Within DFT (PBE), a substitutional Ag impurity at the In site (Ag_In) (next to 9 Ta) in Ta6In5 (space group P63/mmc, hexagonal) (1 of 20 replaced) is found to have a density of states within about 0.4 eV of the Fermi energy of 0.552 states/eV per atom.
Within DFT (PBE), the (10-10) surface of Mo3TlTe3 (space group P63/m) (8.2 Å film) (remark: doubtful: it includes the strain energy of another functional's geometry) is found to have a surface energy of 0.06 J/m².
Within DFT (PBEsol), the (10-10) surface of Al5GaN6 (space group P31m) (14.1 Å film) is found to have an electron affinity of 2.95 eV.
Within DFT (LDA), a (010)-oriented SiSn surface (space group Amm2, orthorhombic) (8.4 Å layer with hydrogen surface passivation) is found to have a theoretical bandgap energy of 1.14 eV.
The (110) surface of KFe2S3 (space group Cmcm) (6.7 Å film) was studied in DFT (PBEsol) (remark: doubtful), where its work function Φ equals 3.86 eV.
Within optB86b-vdW, the (11-20) surface of Cd2SSe (space group R-3m) (4.0 Å film) is found to have a theoretical minimum direct band gap of 0.973 eV.
Within DFT (PBEsol), IrPd2NiGe2 (space group P-4m2, tetragonal) is found to have a density of states within about 0.2 eV of the Fermi energy of 0.388 states/eV per atom.
In4Ga2As3Sb3 (space group Cm, monoclinic) was studied in DFT (PBE), where its mean Ga–neighbor distance (4 nearest neighbors) equals 2.621 Å.